According to DFT (r2SCAN), La12YAl3 [P4/mmm] has a ρλ along the worst axis of 23.7 ×10⁻¹⁶ Ω m². According to DFT (r2SCAN), Na4Li5(BO3)3 [C2/c] has a first-order pressure coefficient of the electronic gap of 87.6 meV/GPa, a calculated dE_g/d ln V of -5.99 eV, a calculated dE_g^dir/d ln V of -6.00 eV and a modulus of hydrostatic compression of 68.4 GPa. At the DFT (r2SCAN) level, Cu5SnP [P4/mmm] shows an average volume per atom of 13.8 Å3/atom. According to DFT (r2SCAN), K2UOs3O12 [C2] has a formation enthalpy of -1.80 eV/atom. According to r2SCAN+rVV10, SrRuP [P4/nmm] has a plasma energy ħω_p of 2.78 eV, an rms Fermi velocity ⟨v_F²⟩^(1/2) of 3.51 ×10⁵ m/s, a figure of merit ρ0λ of 24.3 ×10⁻¹⁶ Ω m², a lowest Drude plasma frequency of 2.10 eV, a largest principal plasma frequency of 3.06 eV and a product of resistivity and electron mean free path along the most favourable axis of 20.4 ×10⁻¹⁶ Ω m². At the DFT (r2SCAN) level, ScTiCu4Ga2 [P4/mmm] shows an interband contribution to ε2 at 3 eV of 14 and an interband contribution to ε2 at 5 eV of 12. At the DFT (r2SCAN) level, Fe3Co3Si2 [Pmmm] shows an unscreened free-carrier plasma energy ħω_p of 4.19 eV, a minimum unscreened ħω_p over polarizations of 4.07 eV, a lowest-energy plasmon of 19.77 eV, an absorptance averaged over the solar spectrum in the opaque limit of 44 %, a T_vis of a 10 nm film of 19 % and a spectral width of the indefinite-permittivity range of 0.00 eV. At the DFT (r2SCAN) level, MgTiRuIr [F-43m] shows a nearest-neighbour Mg–Ir distance of 2.66 Å and a nearest-neighbour Ti–Ru distance of 2.66 Å. At the DFT (r2SCAN) level, KTlCdF6 [P312] shows an in-plane electron effective mass m*ab of 0.72 mₑ and a conduction-band effective mass along c of 0.99 mₑ. According to DFT (r2SCAN), CsNiHfS3 [P-1] has an average QTAIM atomic volume of Cs of 35.5 Å^3, an average QTAIM atomic volume of Ni of 12.3 Å^3, an average QTAIM atomic volume of Hf of 12.3 Å^3 and an average QTAIM atomic volume of S of 27.8 Å^3. According to r2SCAN+U, CaVP4O12 [C2/c] has a net spin moment of 0.17 μB per atom. According to DFT (r2SCAN), Li2PbSiSe4 [Cm] has an effective mass mn* for electrons 7° away from the c axis of 0.17 mₑ, an electron effective mass me* along the b direction of 0.99 mₑ and an electron effective mass at 7° from the normal to the bc plane of 1.2 mₑ. At the DFT (r2SCAN) level, CsPdHg3 [Pm-3m] shows an interband contribution to ε2 at 3 eV of 3.4 and an interband contribution to ε2 at 5 eV of 4.1. At the DFT (r2SCAN) level, BaZn2AlSi [Imm2] shows an interband contribution to ε2 at 3 eV of 19 and an interband contribution to ε2 at 5 eV of 6.7. At the DFT (r2SCAN) level, CrNb4C2S4 [P2/m] shows a PDOS(EF) of chromium 3d orbitals per eV per atom of Cr of 0.90, a PDOS(EF) of niobium 4d orbitals per eV per atom of Nb of 0.54, a PDOS(EF) of carbon 2p orbitals per eV per atom of C of 0.075 and a PDOS(EF) of sulfur 3p orbitals per eV per atom of S of 0.16. At the r2SCAN+rVV10 level, C6H11Cl13N2Zn6 [C2] shows a stiffness coefficient c11 of 19.5 GPa, a stiffness coefficient c12 of 10.7 GPa, a stiffness coefficient c13 of 6.8 GPa, a stiffness coefficient c22 of 27.0 GPa, a stiffness coefficient c23 of 9.3 GPa and a stiffness coefficient c33 of 20.4 GPa. According to DFT (r2SCAN), Sr4ZrN4 [P-1] has a shear modulus G of 30.4 GPa, an elastic modulus of 80.2 GPa, a Poisson ratio of 0.32, a density of 4.65 g/cm^3, a modulus of hydrostatic compression of 70.1 GPa and a universal elastic anisotropy index of 1.5. According to DFT (r2SCAN), Ba2Al3 [Immm] has a barium 5p occupation number per atom of 5.9, an occupied Ba 5p band center relative to the Fermi level of -14.08 eV, an aluminum 3p occupation number per atom of 2.6 and an occupied Al 3p band center relative to the Fermi level of -2.25 eV. According to r2SCAN shifted to the HSE06 gap, Hf2N2S [P-3m1] has a long-wavelength refractive index of 2.73, an ε∞ of 7.45, a refractive index at 589 nm of 2.86, a long-wavelength Δn of 0.011, a Δn(589 nm) of 0.010 and a direct optical absorption onset E_onset at 1 μm⁻¹ of 3.40 eV. At the DFT (r2SCAN) level, Ce3Pt3In2Sn [Amm2] shows an average QTAIM atomic volume of Ce of 20.7 Å^3, an average QTAIM atomic volume of Pt of 26.7 Å^3, an average QTAIM atomic volume of In of 21.3 Å^3 and an average QTAIM atomic volume of Sn of 23.1 Å^3. At the DFT (r2SCAN) level, Lu2OsB6 [Pbam] shows an average volume per atom of 10.2 Å3/atom. At the DFT (r2SCAN) level, Rb2Si3B2O10 [Fdd2] shows a formation energy relative to the convex hull of 0.0 meV/atom, an E_coh of 6.12 eV/atom and a density of 3.28 g/cm^3. According to r2SCAN+rVV10, Ti4GeTe8 [R3m] has a nearest-neighbour Ge–Te distance of 2.68 Å and a nearest-neighbour Ti–Te distance of 2.69 Å. At the DFT (r2SCAN) level, Pt2NiGe [I4/mcm] shows a net spin moment of 0.00 μB per atom. At the hybrid DFT (HSE06) level, ZnCrF5 [P21/c] shows a largest absolute integrated magnetization in any Cr atomic sphere of 2.40 μ_B. At the r2SCAN+rVV10 level, the 121Sb Mössbauer spectrum of Ca3AlSb3 [Pnma] shows an average isomer shift relative to InSb of 1.23 mm/s. At the DFT (r2SCAN) level, LaYRh2B2N2 [P4mm] shows a L* of 70, an a* (CIELAB colour) of 0.00, a yellowness (b*) of 2 and a CIELAB chroma C* of 2. According to DFT (r2SCAN), Cu15Zn [P4/mmm] has an average QTAIM atomic volume of Cu of 11.6 Å^3 and an average QTAIM atomic volume of Zn of 11.6 Å^3. At the DFT (r2SCAN) level, Ba2Au2In [Cmmm] shows a real part ε1 of the complex permittivity for 633 nm light of -1.3 and an imaginary permittivity ε″ at 633 nm of 8.7. According to DFT (r2SCAN), HfNiIrGa [F-43m] has a 400–700 nm absorption cross section per volume of a sphere in water in the small-particle limit of 11 μm²/μm³ and a 700–1350 nm absorption cross section per volume of a sphere in water in the small-particle limit of 7.4 μm²/μm³. At the DFT (r2SCAN) level, Rh4AsP [P4/mmm] shows a formation enthalpy of -0.67 eV/atom. According to DFT (r2SCAN), SrCuCrS3 [Cmcm] has a formation energy relative to the convex hull of 48 meV/atom, an E_coh of 4.30 eV/atom and a density of 4.44 g/cm^3.